First-principles data

LDA predicts that InO4V2 in Fd-3m, cubic (remark: not the ground state) has a mean density of states in a window of roughly ±0.4 eV centred on EF of 0.864 states/eV per atom and a near-EF spin polarization of 60.54 %.
PET-OMAD-S (machine-learned potential) predicts that Hf2S8TiZr in C222, orthorhombic (uniaxially strained by +3% along [001], zero transverse strain) has a strain energy of 9.089 meV/atom and a uniaxial stress (tension positive) of 4.344 GPa.
PBE predicts that an isolated sheet of BrGe2P (remark: doubtful) has a directional harmonic mean hole mass ⟨1/mh*⟩⁻¹ of 0.421 m_e.
rSCAN predicts that rock-salt NaBr in Fm-3m has a CBM effective mass of 0.32 m_e.